Computed values

Formula & System & Functional & Remark & Result \\
\hline
clean α-Al2O3(0001) slab & O atom (bonded to H and C) of intact adsorbed HCOOH, areal coverage of 0.73 per square nanometer & r2SCAN ΔSCF on r2SCAN+rVV10 geometries & not checked against measurements; at best metastable, as a reacted form is lower & initial-state part of the O 1s shift (relative to O bonded to H and C in gaseous HCOOH) 1.76 eV \\
alpha-quartz SiO2 & substitutional arsenic on the silicon site neighboring an oxygen self-interstitial (As_Si–O_i), charge +1, atom: O with 1 O at 1.48 Å and 1 As at 1.73 Å, part of the defect & r2SCAN ΔSCF & such values missed their lab check & O 1s BE shift due to initial-state effects, relative to the perfect lattice 4.07 eV \\
bare Pt(111) & O atom (in C9H9O3Ru; bonded to C; O-C 1.15 Å) of the adsorbed product of the step Ru(dmbd)(CO)3 → C9H9O3Ru* + H* (Ru(dmbd)(CO)3 dissociates at a C-H bond of one of the diene's methyls; dmbd = 2,3-dimethylbutadiene), coverage 0.94 per nm² & r2SCAN ΔSCF on r2SCAN+rVV10 geometries & not checked against measurements; the program warned about the relaxation's electronic state; the product may have lower forms & initial-state part of the O 1s shift (relative to O bonded to C in gaseous Ru(dmbd)(CO)3, after adding the adsorbate-free surface's work function) 1.32 eV \\
hydrogen-passivated Si0.5Ge0.5(100)-2×1 surface (one H on each dimer atom) & O atom (in O2; bonded to O, and to Ge of the surface) of reacted O3 (split into O (on Si) and O2 (on Ge and Si)), areal coverage of 0.82 per square nanometer & r2SCAN ΔSCF on r2SCAN+rVV10 geometries & not checked against measurements; one random arrangement of the alloy; other products may be lower & initial-state (IS) contribution to the O 1s core-electron binding energy (CEBE) shift from O bound to another O atom in gaseous O3 -1.82 eV \\